Simulation summary

Ti6W5Al in No. 71, uniaxial strain ε = +1.5% along [100]
functional: PET-OMat-S (machine-learned potential)
volume: 16.2 Å³/atom

BeCu2SiTeSe3 in Pm
functional: TASK
computed bandgap: 0.00 eV

Mg2Zn3Se5 in No. 44
functional: PBEsol
formation energy per atom: -0.87 eV atom⁻¹

C10H14O4Pt in No. 2
functional: LDA
remark: doubtful
electron effective mass: 2.48 mₑ

ZnGeO3 in Cmcm
functional: RPA@r²SCAN
formation energy per atom: -1.68 eV atom⁻¹

CrAs2 in No. 194
functional: r2SCAN
isotropic shear modulus μ (Hill approximation): 48.81 GPa
modulus of elasticity (Hill average): 127.2 GPa
C11: 135.6 GPa
C12: 84.94 GPa
C13: 60.90 GPa
C33: 325.9 GPa

C20H16 in No. 2
functional: SCC-DFTB+LJ (tight binding)
computed lowest direct bandgap: 3.752 eV

cubic NaTaO3 in Pm-3m
functional: LDA (VWN)
remark: doubtful
electron effective mass: 0.39 mₑ

Pb3MgS4 in No. 25
functional: HSEsol
computed bandgap: 0.92 eV

Ta4AuC2As in No. 187, biaxial ε∥ = -1.6%, (0001) plane
functional: TM
volume: 14.1 Å³/atom

MnI2 in No. 12, keeping the MnAt2 lattice
functional: r²SCAN+D3(BJ)
nearest-neighbor distance averaged over all atoms: 2.931 angstrom
mean distance between the iodine site and the 3 closest atoms: 2.936 angstrom

Li4SnSiS6 in P1, +1.5% uniaxial strain along [100]
functional: PBEsol
median energy of optical transitions: 6.213 eV
energy difference ΔE with respect to the unstrained lattice: 0.564 meV atom⁻¹
stress along the uniaxial loading direction (positive for tension): 0.653 GPa